DFT results

Within r2SCAN with semicore states, an O atom (bonded to 1 In, 2 Ga and 1 Zn at 1.93 to 2.27 Å) in a-InGaZnO (In:Ga:Zn = 1:4:1) (quenched sample no. 4, free of defects) (remark: such values missed their lab check; a learned potential made the glass) is found to have a ¹⁷O quadrupole coupling constant (C_Q) of 2.38 MHz.
Within RPBE//r2SCAN+rVV10, the reaction O-H* + InCp → O-In* + CpH (first ligand exchange) on hydroxylated wurtzite ZnO(0001) with 5.6 bridging OH/nm² (surface cell area 1.08 nm²) (remark: r2SCAN+rVV10 missed its lab check on barriers; the polar slab has an unscreened field) is found to have an activation energy from the adsorbed state of 1.13 eV, a TS energy vs. separated reactants of 0.59 eV, an Eb,rev referenced to the adsorbed products of 0.19 eV and an effective energy barrier including the desorption step (largest climb from any state to any later state) of 1.13 eV.
Vacancy-mediated Cd diffusion in Ir (#225) (Ir-site substitutional–vacancy pair, vacancy also on the Ir site) was studied in RPBE on r2SCAN geometries (remark: the same calculation in r2SCAN missed its lab check on differences between solutes), where its Q with thermal equilibrium vacancies equals 3.62 eV and its activation energy of diffusion at a fixed vacancy concentration equals 2.13 eV.
Within LAK on r2SCAN geometries, a Ga atom (neighbours O at 1.79, 1.80, 1.83 and 1.95 Å; nearest metal In at 3.02 Å; 2.36 Å from the defect) at interstitial H (charge +1; as a hydroxyl; nearest metals Ga at 2.4 Å, In at 2.5 Å, In at 2.8 Å, In at 2.9 Å and In at 3.0 Å) in a-InGaZnO (In:Ga:Zn = 3:2:1) (remark: such values missed their lab check; a learned potential made the glass) is found to have a ⁷¹Ga C_Q of 27.3 MHz and an asymmetry parameter of the nuclear quadrupole interaction of 0.52.
Within DFT (r2SCAN), interstitial O in amorphous In-Zn oxide (In:Zn = 2:1) (remark: a learned potential made the glass; not checked against measurements; it may sooner change its charge at most sites; a lower hop is often missed) is found to have a standard deviation over sites of the lowest single-hop barrier (charge -2, the spare oxide ion moves on) of 0.34 eV and a standard deviation over sites of the lowest single-hop barrier (charge 0, the O-O bond passes to another pair of O) of 0.26 eV.
NiCp(NO) adsorbed on Si-terminated NiSi2(111) precovered with 5.2 CH3 per nm² (1.15 nm² surface supercell) was studied in RPBE//rev-vdW-DF2 (remark: the same calculation in rev-vdW-DF2 missed its lab check on clean surfaces), where its adsorption energy E_ads (negative = bound) equals 0.80 eV and its weakening of adsorption relative to the clean surface (positive if weaker) equals 1.00 eV.
Within TASK, Ge on Si's site near the interface of HfO2/SiO2 on Si(001) (2.5 Å into the amorphous SiO2 from interface 2, the first interface of SiO2 with HfO2, at a site bonded to 4 O) (remark: one site in one model; shallow levels aren't counted) is found to have a most stable charge state over the full Si bandgap of 0.00 e.
Within rev-vdW-DF2, the band of the bend of OH bonded to Si (mixed with the Si-O stretch of OH bonded to Si; motion of the slab's own bonds; 2 modes per cell) at the reacting site before the step O-HfI3* + H → O-HfI2* + HI (earlier: HfI4 binds at O-H and loses I as HI) on OH-terminated α-cristobalite SiO₂(101) with 4.9 single Si-OH groups per nm² (1.6 nm² supercell) (remark: such values missed their lab check in r2SCAN+rVV10; less sure, as it couples to atoms that were held) is found to have an intensity-weighted mean harmonic frequency of 852 cm-1.
the TS of water-induced Al–N bond cleavage in AlCl₂(H₂O)–NHAl(OH)₂(H₂O), an AlN cluster model, in aqueous solution (3 further explicit waters, in pure water, hydrolysis; at this point: Al-N breaks and H transfer) was studied in B3LYP-D4/C-PCM, where its distance between the central Al and the leaving N equals 3.235 angstrom and its modulus of the imaginary frequency ωi equals 73 cm-1.
S in-diffusion at Si/Ti-terminated TiSi(210) (axes b < c < a, 1.0 S atoms/nm², from its most stable site on the surface to that up to 2.15 Å deep) was studied in r2SCAN+rVV10 + harmonic transition-state theory on rescaled rev-vdW-DF2 geometries and vibrations (remark: not checked against measurements; the saddle leads to a state with a displaced host atom), where its log₁₀ rate constant (s⁻¹) at 200 °C equals -32.4, its log₁₀ rate constant (s⁻¹) at 300 °C equals -24.6 and its log₁₀ rate constant (s⁻¹) at 400 °C equals -19.1.
an O-vacancy–N complex near the SiO₂/Si₀.₇₅Ge₀.₂₅(001) interface (Si₀.₇₅Ge₀.₂₅ strained to Si) (depth in Si₀.₇₅Ge₀.₂₅ = 0.3 Å, relative to interface 1) was studied in HISS (remark: one site in one model; a metastable level in HSE06; the same calculation in HSE06 missed its lab check), where its trap energy ET − EV for the 0/-1 transition, with respect to the Si₀.₇₅Ge₀.₂₅ valence band equals 0.28 eV.
Within DFT (r2SCAN), an O atom (bonded to 1 In and 2 Ga; 2.46 Å from the defect) at an O vacancy (charge 0; the missing O was bonded to 2 Ga and 1 Zn; nearest metals Zn at 1.6 Å, Ga at 1.7 Å, Ga at 2.3 Å, Ga at 2.8 Å and Zn at 3.7 Å) in a-InGaZnO (In:Ga:Zn = 1:2:1) (remark: such values missed their lab check; a learned potential made the glass) is found to have a ¹⁷O quadrupole coupling constant (C_Q) of 5.16 MHz and an asymmetry parameter of the nuclear quadrupole interaction of 0.41.